tetragonal Co2Fe (space group I4/mmm, No. 139) by r²SCAN => formation enthalpy -0.14 eV atom⁻¹
tetragonal Zr2LiGe2 (space group P4/mbm, No. 127) by r²SCAN => formation enthalpy -0.69 eV atom⁻¹
tetragonal AlKTe2 (space group I-42d, No. 122) by r²SCAN+rVV10 => formation enthalpy -0.91 eV atom⁻¹
CaV2O4 (space group P-1) by r²SCAN+U => formation enthalpy -2.76 eV atom⁻¹